Crystal; Symmetry; Case; Method; Remark; Result
gallium nitride; -; N_i–N_i pair, q = +2, point group Cs; HSE06 at r2SCAN's lattice; the defect has a further local mode, which wasn't calculated; d_min(N–N) at the defect 1.262 Å
clean (010)-oriented NiSi surface (Pnma convention, b shorter than a and c); -; N atom (bonded to N and O, and to Si of the surface) of intact adsorbed N2O, adsorbed at an areal density of 0.89/nm²; r2SCAN+rVV10; "the thin slab distorts; the surface is metastable, as it has a lower form; at best metastable, as a reacted form is lower; a bond of the surface opens"; "bonded N–N distance 1.31 Å; N–O bond length 1.46 Å; N–Si bond length to the surface 1.86 Å; z coordinate relative to the highest non-hydrogen atom of the slab without adsorbate 1.3 Å"
boron nitride; F-43m, cubic; N_i center, -1 charge state, point group D2d; RPBE at r2SCAN's lattice; -; bond length r(N–N) in the defect center 1.314 Å
beta-silicon nitride; P63/m, hexagonal; N_Si center, C1 geometry, q = -3; PBEsol at r2SCAN's lattice; further local modes may be missing; d_min(N–N) at the defect 1.461 Å
4H-silicon carbide; -; N_i–N_C pair, 4H polytype, charge state 0, point group Cs; HSE06 at r2SCAN's lattice; -; bond length r(N–N) in the defect center 1.396 Å
monoclinic hafnium oxide; -; N_i–N_i pair, charge state -2, 3-fold coordinated O site, C1 symmetry; HSE06 at r2SCAN's lattice; -; bond length r(N–N) in the defect center 1.228 Å
bare, unpassivated (110) RuAl; -; "N atom (in N2; bonded to N) of reacted N2O (split into N2 (on Ru) and O (on Al and Ru)), adsorbed at an areal density of 1.00/nm²"; r2SCAN+rVV10; other products may be lower; "bonded N–N distance 1.11 Å; z coordinate relative to the highest non-hydrogen atom of the slab without adsorbate 3.2 Å"